[DFT (PBEsol)] intermetallic FeIr₂Pd (R3m, no. 160), (112̄0)-oriented surface, film 8.1 angstroms in thickness: work function = 4.80 eV